Q: What does DFT-PBEsol give for In4PN3 (space group No. 186)?
A: The E_mix (ref. InN and InP, both P63mc) is 84.19 meV atom⁻¹.